Simulation summary

Q: What does r2SCAN meta-GGA give for Ta at the Σ3 (112)[1-10] symmetric tilt grain boundary in fcc Rh (one solute atom per 0.71 nm²) (remark: not checked against measurements)?
A: The free-surface segregation energy, ΔE_seg^FS, relative to substitutional solute in bulk Rh, for the lowest-energy site on either fracture surface (negative = segregation favored) is -0.28 eV.